Calculated properties

[r2SCAN+rVV10] Sb3Te4 [R-3m, #166], no spin: formation energy per atom = -0.06 eV/atom
[r²SCAN] chalcopyrite CuAlSe2: formation energy per atom = -0.76 eV/atom